Relaxed structures from a DFT study of the aqueous cleavage of the Si-N bond of SiF3-NHCH3 (a cluster model of SiCN) by HF; 3 further explicit waters

They can include metastable forms and fragments. Learned potentials proposed many of the starting structures.

The reactants' complex (1 C, 4 F, 11 H, 1 N, 3 O and 1 Si atoms, singlet), relaxed in B3LYP-D4 in a continuum of water:
21
pbc="F F F"
C -2.401 1.432 -0.528
N -1.343 0.605 0.084
Si -0.605 0.961 1.547
F 0.908 0.481 1.64
F -0.559 2.55 1.701
F -1.302 0.459 2.892
F -0.645 -1.884 1.281
O 1.557 -2.662 0.664
O 2.647 -0.998 -1.102
O 0.746 0.77 -1.943
H -2.156 2.497 -0.414
H -3.388 1.248 -0.074
H -2.46 1.21 -1.603
H -1.473 -0.395 -0.08
H 0.29 -2.207 1.03
H 2.147 -2.662 1.436
H 1.978 -2.039 0
H 1.976 -0.347 -1.434
H 2.96 -1.466 -1.891
H 1.07 1.683 -1.964
H 0.052 0.764 -1.244

The products' complex (1 C, 4 F, 11 H, 1 N, 3 O and 1 Si atoms, singlet), relaxed in B3LYP-D4 in a continuum of water:
21
pbc="F F F"
C -2.212 -0.773 -0.252
N -1.757 0.63 -0.099
Si 1.645 -0.489 -1.876
F 0.717 0.862 -1.405
F 2.702 0.523 -2.603
F 0.385 -1.012 -2.776
F 2.562 -1.816 -2.377
O 1.731 0.717 1.938
O -0.896 1.159 2.507
O 1.789 -0.908 -0.272
H -3.109 -0.928 0.361
H -1.408 -1.439 0.086
H -2.439 -0.968 -1.307
H -0.901 0.808 -0.654
H -2.475 1.297 -0.406
H 2.2 1.535 1.711
H -1.165 0.491 3.156
H -1.518 0.847 0.902
H 1.762 0.167 1.119
H 0.072 1 2.356
H 2.315 -1.705 -0.107

An intermediate (1 C, 4 F, 11 H, 1 N, 3 O and 1 Si atoms, singlet), relaxed in B3LYP-D4 in a continuum of water:
21
pbc="F F F"
C -2.801 0.205 -0.429
N -1.917 0.791 0.608
Si -0.029 1.076 0.242
F 1.637 1.302 0.029
F -0.124 0.147 -1.141
F -0.414 2.494 -0.554
F 0.032 1.812 1.753
O 3.169 -0.498 -1.375
O 1.706 -2.332 -0.015
O 0.295 -0.544 1.145
H -2.471 -0.815 -0.656
H -3.838 0.184 -0.065
H -2.746 0.813 -1.34
H -1.995 0.224 1.458
H -2.294 1.706 0.875
H 2.31 -1.779 -0.578
H 2.71 0.24 -0.921
H 1.194 -2.875 -0.634
H 0.834 -1.28 0.666
H 0.645 -0.454 2.047
H 4.099 -0.417 -1.116

An intermediate (1 C, 4 F, 11 H, 1 N, 3 O and 1 Si atoms, singlet), relaxed in B3LYP-D4 in a continuum of water:
21
pbc="F F F"
C -0.345 1.485 -1.231
N 0.618 1.45 -0.122
Si 2.032 0.454 -0.018
F 2.1 -0.811 1.027
F 3.376 0.651 -0.937
F 2.69 1.465 1.172
F 1.43 -0.63 -1.213
O -0.491 -2.456 -0.848
O -1.136 0.54 1.795
O -2.154 -1.47 0.773
H -0.797 0.496 -1.382
H 0.109 1.803 -2.185
H -1.154 2.19 -0.987
H 0.772 2.381 0.263
H 0.243 -1.812 -0.982
H -0.076 -3.257 -0.49
H -1.468 -1.885 0.101
H -0.43 0.877 1.157
H -0.67 0.312 2.616
H -2.935 -1.188 0.265
H -1.713 -0.597 1.226

An intermediate (1 C, 4 F, 11 H, 1 N, 3 O and 1 Si atoms, singlet), relaxed in B3LYP-D4 in a continuum of water:
21
pbc="F F F"
C -0.775 1.315 2.485
N -0.628 0.083 1.667
Si 1.069 -0.29 0.887
F 1.748 -0.306 2.357
F 2.533 -0.633 0.151
F 0.958 1.108 0.072
F 0.422 -1.661 0.304
O 2.141 -0.743 -2.637
O -2.255 0.215 -0.687
O -0.606 -0.388 -2.804
H -0.528 2.188 1.869
H -1.811 1.4 2.839
H -0.097 1.271 3.346
H -1.308 0.122 0.877
H -0.941 -1.183 -3.246
H 2.427 -0.774 -1.705
H -2.555 1.122 -0.847
H -0.918 -0.723 2.233
H 2.402 -1.602 -3.005
H -1.643 0.015 -1.438
H 0.366 -0.537 -2.716

An intermediate (1 C, 4 F, 11 H, 1 N, 3 O and 1 Si atoms, singlet), relaxed in B3LYP-D4 in a continuum of water:
21
pbc="F F F"
C 2.374 0.573 -0.828
N 0.909 0.55 -0.684
Si -0.168 -0.321 -1.69
F 0.945 -1.419 -2.246
F -1.119 -1.481 -1.063
F -0.563 0.161 -3.192
F -2.684 0.687 1.167
O 0.856 -0.89 1.791
O -1.638 -0.901 2.557
O -1.614 0.849 -1.142
H 2.817 1.055 0.055
H 2.769 -0.449 -0.891
H 2.703 1.127 -1.724
H 0.558 1.438 -0.329
H -1.993 -1.79 2.387
H 1.437 -0.399 2.392
H 0.859 -0.375 0.943
H -0.66 -0.928 2.295
H -2.212 -0.066 1.813
H -2.011 0.791 -0.219
H -1.566 1.788 -1.391

An intermediate (1 C, 4 F, 11 H, 1 N, 3 O and 1 Si atoms, singlet), relaxed in B3LYP-D4 in a continuum of water:
21
pbc="F F F"
C -0.637 0.705 -2.019
N 0.712 0.361 -1.5
Si 1.206 0.986 0.275
F 2.637 0.244 0.009
F 1.06 2.505 -0.305
F 1.737 1.562 1.754
F 0.563 -2.67 -1.631
O -0.988 -2.253 0.191
O -0.083 0.176 0.897
O -0.656 0.297 3.514
H -1.397 0.248 -1.375
H -0.762 1.794 -2.016
H -0.75 0.326 -3.044
H 1.413 0.723 -2.156
H 0.824 -0.662 -1.543
H -0.109 -2.538 -0.885
H -0.734 -1.333 0.471
H -0.253 0.264 1.875
H -1.904 -2.191 -0.124
H -1.612 0.392 3.652
H -0.267 1.065 3.962
